Crystal & Space group & Method & Remark & Alloy formation enthalpy from the I4/mmm parent compounds Ag$_{8}$Al and Au$_{8}$Al [meV per atom] \\
\hline
Ag$_{2}$Au$_{6}$Al intermetallic & No. 71 & AM05 & doubtful: it includes the strain energy of another functional's geometry & -36.03 \\